| formula | symmetry | case | observed | theory | remark | result |
|---|---|---|---|---|---|---|
| RuIrCo2 | C2/m | - | - | LDA | - | density of electronic states g(E) within roughly 0.2 eV on either side of the Fermi level 1.456 states/eV per atom; average v_F 3.307 10⁵ m/s; spin polarisation in the vicinity of the Fermi level -7.27 %; maximum spin magnetic moment on a single atom 1.235 Bohr magnetons |
| Ga2SeTe2 | R3m | - | - | rev-vdW-DF2 | - | density of electronic states g(E) within roughly 0.2 eV on either side of the Fermi level 0.423 states/eV per atom |
| TiNi2Sb | P63/mmc | same cell size and shape as HfNi2Sb | - | WC | - | density of electronic states g(E) within roughly 0.2 eV on either side of the Fermi level 0.842 states/eV per atom |
| 211 MAX phase Zr2AlC | - | -1% uniaxial deformation along [0001] | - | r²SCAN | - | density of electronic states g(E) within roughly 0.2 eV on either side of the Fermi level 0.315 states/eV per atom; energy relative to the unstrained structure 1.172 meV atom⁻¹; uniaxial tensile stress (negative in compression) -2.167 GPa |
| Fe3Au | Pm-3m | - | - | GGA-PBEsol | - | density of electronic states g(E) within roughly 0.2 eV on either side of the Fermi level 0.958 states/eV per atom; spin polarisation in the vicinity of the Fermi level -69.74 %; maximum spin magnetic moment on a single atom 2.627 Bohr magnetons |
| VAl | P-6m2 | biaxially strained by +4.5% in the (0001) plane | - | revPBE | - | density of electronic states g(E) within roughly 0.2 eV on either side of the Fermi level 0.795 states/eV per atom; average v_F 3.364 10⁵ m/s; energy relative to the unstrained structure 52.31 meV atom⁻¹; mean in-plane stress (negative in compression) 11.11 GPa |
| CSi7 | Pm | - | - | GFN1-xTB (tight binding) | - | density of electronic states g(E) within roughly 0.2 eV on either side of the Fermi level 0.052 states/eV per atom; Voigt–Reuss–Hill shear modulus 50.96 GPa; E_Hill 129.2 GPa; ν_VRH 0.268; empirically predicted hardness H_V 7.694 GPa; aggregate compressional wave velocity V_P 8.376 km s⁻¹ |
| Zr2Te3 | R-3 | +1.5% uniaxial deformation along [0001] | - | r2SCAN+SOC | - | density of electronic states g(E) within roughly 0.2 eV on either side of the Fermi level 0.430 states/eV per atom |
| GdCuSn | P63mc | +1% uniaxial strain along [1-100] | - | GGA-PBEsol | doubtful | density of electronic states g(E) within roughly 0.2 eV on either side of the Fermi level 0.204 states/eV per atom; spin polarisation in the vicinity of the Fermi level 28.92 % |
| Ac2ZnSn | Fm-3m | - | - | GGA-PBEsol | - | density of electronic states g(E) within roughly 0.2 eV on either side of the Fermi level 0.866 states/eV per atom; average v_F 3.786 10⁵ m/s |
| PtCoSi2 | P4/mmm | - | - | optB88-vdW | - | density of electronic states g(E) within roughly 0.2 eV on either side of the Fermi level 0.598 states/eV per atom; average v_F 5.230 10⁵ m/s |
| Nb2SiN | P4/mmm | - | - | GGA-PBEsol | - | density of electronic states g(E) within roughly 0.2 eV on either side of the Fermi level 0.605 states/eV per atom; average v_F 5.545 10⁵ m/s |
| AlGa3N3As | Cm | - | - | GGA-PBEsol | - | density of electronic states g(E) within roughly 0.2 eV on either side of the Fermi level 0.065 states/eV per atom |
| ZrPtSe4 | P-3m1 | -1% uniaxial deformation along [11-20] | - | PBE+D3(BJ) | - | density of electronic states g(E) within roughly 0.2 eV on either side of the Fermi level 0.175 states/eV per atom; energy relative to the unstrained structure 0.827 meV atom⁻¹; uniaxial tensile stress (negative in compression) -1.162 GPa |
| LaPt2Si | R-3m | -1% uniaxial deformation along [11-20] | - | GGA-PBEsol | - | density of electronic states g(E) within roughly 0.2 eV on either side of the Fermi level 0.450 states/eV per atom; average v_F 6.163 10⁵ m/s; energy relative to the unstrained structure 0.922 meV atom⁻¹; uniaxial tensile stress (negative in compression) -1.329 GPa |
| Fe3Cu3Sb2 | P-4m2 | - | - | GGA-PBEsol | - | density of electronic states g(E) within roughly 0.2 eV on either side of the Fermi level 0.743 states/eV per atom; spin polarisation in the vicinity of the Fermi level -52.57 %; maximum spin magnetic moment on a single atom 2.493 Bohr magnetons |
| TiMo | Cmmm | biaxially strained by +0.5% in the (001) plane | - | SCAN | - | density of electronic states g(E) within roughly 0.2 eV on either side of the Fermi level 1.123 states/eV per atom; average v_F 4.582 10⁵ m/s |
| ordered Hf0.5Zr0.5Mo2 | F-43m | at a pressure of 5 GPa | - | GGA-PBEsol | - | density of electronic states g(E) within roughly 0.2 eV on either side of the Fermi level 0.534 states/eV per atom |
| IrPtO4 | Cmmm | - | - | vdW-DF | - | density of electronic states g(E) within roughly 0.2 eV on either side of the Fermi level 0.754 states/eV per atom |
| Ti2Hf2VN5 | I4mm | - | - | LAK | - | density of electronic states g(E) within roughly 0.2 eV on either side of the Fermi level 0.397 states/eV per atom; spin polarisation in the vicinity of the Fermi level 10.62 %; maximum spin magnetic moment on a single atom 1.788 Bohr magnetons |
| ordered Zr0.5Ti0.5C | P-6m2 | - | - | LDA | - | density of electronic states g(E) within roughly 0.2 eV on either side of the Fermi level 0.138 states/eV per atom |
| TaTe2 | - | free-standing 2D crystal | - | r²SCAN | - | density of electronic states g(E) within roughly 0.2 eV on either side of the Fermi level 0.698 states/eV per atom |
| L10 NiFe | P4/mmm | +3% biaxial strain in the (100) plane | unstrained Fe0.5Ni0.5 (alloy, Fm-3m): ordered moment = 2.6 μB (for Fe, neutron diffraction and magnetometry) | GGA-PBEsol | - | density of electronic states g(E) within roughly 0.2 eV on either side of the Fermi level 0.667 states/eV per atom; average v_F 4.460 10⁵ m/s; spin polarisation in the vicinity of the Fermi level -40.33 %; maximum spin magnetic moment on a single atom 2.601 Bohr magnetons; energy relative to the unstrained structure 26.27 meV atom⁻¹; mean in-plane stress (negative in compression) 12.52 GPa |
| Hf2Au | I4/mmm | - | - | LDA | - | density of electronic states g(E) within roughly 0.2 eV on either side of the Fermi level 0.373 states/eV per atom; average v_F 4.921 10⁵ m/s |
| AuGaSTe | Pm | - | - | GGA-PBE | - | density of electronic states g(E) within roughly 0.2 eV on either side of the Fermi level 0.496 states/eV per atom |
| MgAl | R-3m | - | - | SCAN | - | density of electronic states g(E) within roughly 0.2 eV on either side of the Fermi level 0.397 states/eV per atom; average v_F 11.89 10⁵ m/s |
| ScAg2 | I4/mmm | same cell size and shape as ScCu2 | - | r²SCAN | - | density of electronic states g(E) within roughly 0.2 eV on either side of the Fermi level 0.299 states/eV per atom; average v_F 6.052 10⁵ m/s |
| PdNiGe2 | Pmn21 | +3.6% (001) biaxial strain, out-of-plane dimension fixed | - | GGA-PBE | - | density of electronic states g(E) within roughly 0.2 eV on either side of the Fermi level 0.333 states/eV per atom; energy relative to the unstrained structure 31.34 meV atom⁻¹; mean in-plane stress (negative in compression) 8.389 GPa |
| ordered In0.5Ga0.5Se | P4/mmm | biaxially strained by +4.5% in the (001) plane | - | SCAN | - | density of electronic states g(E) within roughly 0.2 eV on either side of the Fermi level 0.365 states/eV per atom; mean in-plane stress (negative in compression) 2.567 GPa |
| ZrTaNb2N4 | P2/m | at a pressure of 2.5 GPa | - | GGA-PBE | - | density of electronic states g(E) within roughly 0.2 eV on either side of the Fermi level 0.414 states/eV per atom |
| RhCuAl4 | P4/mmm | at 12 GPa | - | LDA | - | density of electronic states g(E) within roughly 0.2 eV on either side of the Fermi level 0.423 states/eV per atom |
| La2FeAlO6 | P4/mmm | - | - | GGA-PBE | - | density of electronic states g(E) within roughly 0.2 eV on either side of the Fermi level 0.268 states/eV per atom; spin polarisation in the vicinity of the Fermi level -55.50 % |